Computed values

Task: estimate the LDA result for intermetallic CaBi3 (space group Pm-3m).
Answer: formation energy -0.44 eV per atom

Task: estimate the PET-OMAD-S (machine-learned potential) result for Ge3Si3N8 (space group Cc).
Answer: formation energy -0.71 eV per atom